Si4Ge3Sn (Pmm2), +3% biaxial strain in the (010) plane by SevenNet-l3i5 (machine-learned potential) (remark: without LO-TO splitting) -> top zone-centre optical mode 333 1/cm
Ruddlesden–Popper Ba3Zr2O7 by DFT-HSE06 -> calculated VBM–CBM gap 4.70 eV
Mn2Co3NiAu2N (Fmm2) by DFT-r2SCAN -> maximum distance from Co to its first-shell neighbors 2.009 Å
Au5Zn4Si (P4/mmm) by PET-OMat-S (machine-learned potential) -> minimum optical phonon frequency ω_min at the Γ point (imaginary modes negative) 25.92 1/cm
MgVSbO6 (Cm) by DFT-HSE06 -> average volume per atom 11.7 Å3/atom
Sc2H2ClBr3 (P3m1) by DFT (LDA) -> formation enthalpy -1.97 eV atom⁻¹
EuSe2 (P4/nmm), on the lattice of LaSe2 by HSEsol -> calculated VBM–CBM gap 0.00 eV
Ba3Fe3Si2TaO14 (P321), spins up-up-down by DFT-r2SCAN -> highest spin magnetic moment among all atomic sites 3.742 Bohr magnetons, energy referenced to the calculation started from parallel spins -25.71 meV per Fe atom
VFe4AlSi2 (R3m), -2.4% uniaxial strain along [0001] by CHGNet 0.3.0 (machine-learned potential) -> E_strained − E_unstrained 4.167 meV atom⁻¹, uniaxial stress (+ tensile, − compressive) -5.235 GPa
MgCd3Zn2S6 (P3m1) by DSH -> calculated VBM–CBM gap 3.04 eV
Lu6PdIn2 (P-62m) by mTASK -> density of electronic states g(E) within roughly 0.2 eV on either side of the Fermi level 0.804 states/eV per atom
Ga4GeSb2Se (I-42m) by DFT (LDA) -> formation enthalpy -0.18 eV atom⁻¹
Cs2HfBr5I (I4mm) by HLE17 (remark: doubtful) -> average electron effective mass 2.55 m_0
Ta2WMoN4 (P3m1), external pressure of 4 GPa by DFT-r2SCAN -> density of electronic states g(E) within roughly 0.2 eV on either side of the Fermi level 0.289 states/eV per atom
Cr2PdTe6 (P-31m), uniaxial strain ε = +0.5% along [11-20] by DFT-HSE06 -> net magnetic moment μ 0.57 μB/atom
FeRh2Al4 (I4/mmm) by DFT-PBEsol -> average volume per atom 14.0 Å3/atom
SnGe4Te5 (Cm), uniaxial strain ∥ [100]: +2%, transverse dimensions constant by DFT-PBEsol -> average nearest-neighbor distance 2.849 Å, shortest bond length from Te to its first coordination sphere 2.818 Å, maximum distance from Te to its first-shell neighbors 3.270 Å
Co3Ge (Fm-3m) by PBEsol+SOC -> density of electronic states g(E) within roughly 0.2 eV on either side of the Fermi level 1.357 states/eV per atom, highest spin magnetic moment among all atomic sites 1.466 Bohr magnetons, largest orbital moment magnitude on any atom 0.130 Bohr magnetons
CuAgSn (R-3m) by PET-OMat-S (machine-learned potential) -> average volume per atom 19.8 Å3/atom
Fe4Pt (I4/m), up-up-down spin configuration by DFT-r2SCAN (remark: doubtful) -> energy referenced to the calculation started from parallel spins 500.5 meV per Fe atom
niobium gallium carbide (Nb2GaC) (R-3m) by DFT-HSE06 -> elastic Debye temperature θ_D 433.8 K
VAu5As (P4/mmm) by DFT (LDA) (remark: not the ground state) -> density of electronic states g(E) within roughly 0.2 eV on either side of the Fermi level 0.888 states/eV per atom, spin polarization ratio near the Fermi energy 39.97 %, Hill-averaged shear modulus G_H 31.98 GPa, aggregate Young's modulus Y (VRH) 89.37 GPa, C11 176.2 GPa, C12 129.3 GPa
TiCr2AlC2 (P63/mmc), +3.38% shear strain between [11-20] and [0001] by DFT-HSE06 -> calculated VBM–CBM gap 0.00 eV
Sn3As4 (P-43m) by DFT-PBEsol -> minimum optical phonon frequency ω_min at the Γ point (imaginary modes negative) 56.50 1/cm
CaVO2H (P4/mmm) by SevenNet-l3i5 (machine-learned potential) (remark: doubtful: it relaxed to a cell whose proportions differ from the given one's by over 8%) -> elastic Debye temperature θ_D 481.9 K
In7GaSe4S4 (P3m1), uniaxial strain ε = -0.75% along [0001] by r²SCAN+D3(BJ) -> orientationally averaged effective hole mass (harmonic average) 0.311 m_0, E_strained − E_unstrained 0.178 meV atom⁻¹, uniaxial stress (+ tensile, − compressive) -0.235 GPa
Y3La3Ta2O14 (C2) by MACE-MPA-0 (machine-learned potential) -> bulk modulus 124 GPa
zinc aluminate (ZnAl2O4) (I41/amd), in the unit cell of ZnV2O4 by DFT-HSE06 -> calculated VBM–CBM gap 5.27 eV
In3AsS3 (Cm), (010)-plane biaxial strain: -0.75% by DFT-HSE06 -> unit cell dimension a 13.71 Å, cell length b 4.092 Å, c-axis length 7.104 Å, theoretical density 4.364 g cm⁻³, average nearest-neighbor distance 2.465 Å, shortest bond length from As to its first coordination sphere 2.590 Å
C3H9In (P42/n), external pressure of 3 GPa by rVV10 (remark: doubtful) -> orientationally averaged effective hole mass (harmonic average) 1.345 m_0
V8CrMo (C2/m) by DFT-HSE06 (remark: doubtful: it relaxed to a cell whose proportions differ from the given one's by over 8%) -> average volume per atom 13.1 Å3/atom
Pb4CdS2Se3 (R3m), at 2 GPa by GW (G₀W₀@r²SCAN) -> calculated smallest valence-to-conduction band gap at the same k-point 0.775 eV